At the HSE12s+SOC level, the (010) facet of CuPdCa3 in P2_1/m (4.2 Å thick film) shows an average DOS within approximately ±0.2 eV of the Fermi level of 0.574 states/eV per atom.
According to r2SCAN, a P dopant on an O site (2-fold site) in wolframite-type indium orthovanadate (x_P = 6.25%) has a net spin magnetisation per cell of 1 Bohr magnetons and a largest local spin magnetic moment μ_spin of 0.799 Bohr magnetons.